Simulation summary

formula & case & functional & remark & XPS chemical shift ΔEb of the In 3d level relative to its mean in the defect-free film [eV] \\
\hline
amorphous InGaZnO4 & In atom (neighbours O at 2.11, 2.15, 2.21 and 2.37 Å; H at 1.73 Å; nearest metal Zn at 3.06 Å; 1.73 Å from the defect) at interstitial H (charge -1; as H on metal; nearest metals In at 1.7 Å, Ga at 2.4 Å, In at 2.6 Å, In at 3.1 Å and In at 3.2 Å) & LAK ΔSCF on r2SCAN geometries & not checked against measurements; a learned potential made the glass; usually not the lowest form at this charge; without the cell's charged background, about 0.2 eV higher per unit of positive charge & -0.16 \\